Computed values

formula, space group, system, method, DOS near E_F (about ±0.4 eV) [states/eV per atom], spin polarization P close to the Fermi level [%], largest local spin magnetic moment μ_spin [μB]
Ba₂O₆RuSn, P4/mmm, "Cr_Sn, 1/4 substitution", DFT-r2SCAN, 0.267, -20.38, 2.117